Calculated properties

DFT-PBEsol predicts that substitutional Zn on the Ga site (Zn<sub>Ga</sub>) (next to 8 Ga and 1 Ge) in Ga<sub>8</sub>Ge in No. 12 (1 in 24) has an a of 2.806 Å, a lattice parameter b of 15.62 Å, a lattice constant c of 7.411 Å, a mean dopant–neighbour distance over the 9 closest atoms of 2.774 Å and a volumetric strain based on volume per atom of -0.810 %.
DFT-r2SCAN gives As substituting for S in Be3ZnS2Se2 in Cmm2 (1 in 8) an a of 7.323 Å, a lattice parameter b of 7.342 Å, a lattice constant c of 5.133 Å, a mean dopant–neighbour distance over the 4 closest atoms of 2.295 Å and a volumetric strain based on volume per atom of 1.116 %.